{"compound": "AlN(0001), with three F for every four top Al atoms", "system": "surface Al atom (bonded to 3 N, and to Cl of the adsorbate; 1.7 Å below the adsorbate-free surface's top heavy atom; one of 2 alike) beside intact adsorbed AlCl3, coverage 1.00 per nm²", "method": "r2SCAN+rVV10", "remark": "the slab has an unscreened polarization field; partly dissociated, with a bond stretched by over 18%; at best metastable, as a reacted form is lower; a bond of the surface opens", "shortest bond length Al-N [Å]": 1.89, "longest bond length Al-N [Å]": 1.90, "bond length Al-Cl (to the adsorbate) [Å]": 2.21}